Calculated properties

Compound, Space group, Case, Functional, Result, experiment
AlCoIrZr, "F-43m, cubic", +1.2% biaxial strain in the (001) plane, HSE06, electronic density of states near the Fermi level (within about 0.2 eV) 0.210 states/eV per atom; spin polarization P close to the Fermi level 100 %; maximum atom-resolved spin moment 1.627 μB; total energy per atom referenced to zero strain 3.472 meV per atom; avg. in-plane stress (+ = tension) 3.106 GPa, -
AuAlBa2, "P3m1, trigonal", on the lattice of Ba2MgAu, rSCAN, electronic density of states near the Fermi level (within about 0.2 eV) 1.145 states/eV per atom; ⟨vF⟩ 2.662 10⁵ m/s, -
In4NiCuCa2, "Amm2, orthorhombic", -, r2SCAN, electronic density of states near the Fermi level (within about 0.2 eV) 0.369 states/eV per atom, -
Ce3CoSn, Pm-3m, -, mBEEF, electronic density of states near the Fermi level (within about 0.2 eV) 2.416 states/eV per atom; spin polarization P close to the Fermi level 79.97 %; maximum atom-resolved spin moment 0.964 μB, -
Au3V, "P4/mmm, tetragonal", on the lattice of NbAu3, HISS, electronic density of states near the Fermi level (within about 0.2 eV) 0.497 states/eV per atom; ⟨vF⟩ 5.522 10⁵ m/s, -
HgPtW, "P4/nmm, tetragonal", on the lattice of WPtAg, HISS, electronic density of states near the Fermi level (within about 0.2 eV) 0.373 states/eV per atom, -
In4CuAu, "P4/mmm, tetragonal", +0.5% biaxial strain in the (110) plane, HSE06, electronic density of states near the Fermi level (within about 0.2 eV) 0.297 states/eV per atom; total energy per atom referenced to zero strain 0.436 meV per atom; avg. in-plane stress (+ = tension) 0.559 GPa, -
In4AgNi, "P4/mmm, tetragonal", at 1.5 GPa, LDA, electronic density of states near the Fermi level (within about 0.2 eV) 0.383 states/eV per atom, -
AlIr2HfY, "I-4m2, tetragonal", -, HSEsol, electronic density of states near the Fermi level (within about 0.2 eV) 0.537 states/eV per atom, -
ZrTa2C, Cmmm, -, r2SCAN+SOC, electronic density of states near the Fermi level (within about 0.2 eV) 0.538 states/eV per atom; ⟨vF⟩ 3.732 10⁵ m/s, -
Zn2Rh3Sb, "P-3m1, trigonal", -, r2SCAN+SOC, electronic density of states near the Fermi level (within about 0.2 eV) 0.512 states/eV per atom, -
kagome FeGe, -, -, WC, electronic density of states near the Fermi level (within about 0.2 eV) 0.803 states/eV per atom; spin polarization P close to the Fermi level -44.53 %; maximum atom-resolved spin moment 1.478 μB, "ordered moment 1.67 μB (hexagonal, for Fe, 4.2 K)"
La4Pd2Zn2BC, I4/mmm, -, r2SCAN, electronic density of states near the Fermi level (within about 0.2 eV) 0.581 states/eV per atom, -
ordered Hf0.5Ti0.5B2, "Pmmm, orthorhombic", -, r2SCAN, electronic density of states near the Fermi level (within about 0.2 eV) 0.115 states/eV per atom; Drude plasma energy ħω_p averaged over directions 4.021 eV; directionally averaged resistivity–mean free path product 23.07 10⁻¹⁶ Ω m², -
MoP, "P-6m2, hexagonal", +4.5% shear strain between [0001] and [11-20], WC, electronic density of states near the Fermi level (within about 0.2 eV) 0.405 states/eV per atom; ⟨vF⟩ 6.000 10⁵ m/s, -
CoSi, Immm, +3.38% shear strain between [010] and [001], AM05, electronic density of states near the Fermi level (within about 0.2 eV) 0.556 states/eV per atom; ⟨vF⟩ 3.020 10⁵ m/s, -
Rh3Ta, "P63/mmc, hexagonal", -, LDA, electronic density of states near the Fermi level (within about 0.2 eV) 0.622 states/eV per atom, -
NbZn2, I4/mmm, -, HSE06, electronic density of states near the Fermi level (within about 0.2 eV) 0.263 states/eV per atom; ⟨vF⟩ 7.742 10⁵ m/s; Hill shear modulus 68.36 GPa; Young's modulus E in the Hill approximation 173.7 GPa; Poisson's ratio (Voigt–Reuss–Hill average) 0.270; polycrystalline longitudinal elastic wave velocity vl 5.199 km s⁻¹, -
In3Gd2La, "P4/mmm, tetragonal", -, LDA, electronic density of states near the Fermi level (within about 0.2 eV) 0.887 states/eV per atom; spin polarization P close to the Fermi level -10.22 %; maximum atom-resolved spin moment 7.066 μB, -
TaHfInC, P-3m1, -, WC, electronic density of states near the Fermi level (within about 0.2 eV) 0.271 states/eV per atom, -
Cd4Sr, "I4/mmm, tetragonal", on the lattice of SrIn4, PBEsol, electronic density of states near the Fermi level (within about 0.2 eV) 0.599 states/eV per atom, -
GaZn2PdBa, "Imm2, orthorhombic", at 2 GPa, PBEsol, electronic density of states near the Fermi level (within about 0.2 eV) 0.506 states/eV per atom, -
Cu3Hf, "Pm-3m, cubic", -, r2SCAN, electronic density of states near the Fermi level (within about 0.2 eV) 0.923 states/eV per atom; ⟨vF⟩ 3.774 10⁵ m/s, -
Al5AgTi4, "P4/mmm, tetragonal", on the lattice of Ni4AgAl5, r2SCAN+rVV10, electronic density of states near the Fermi level (within about 0.2 eV) 0.527 states/eV per atom, -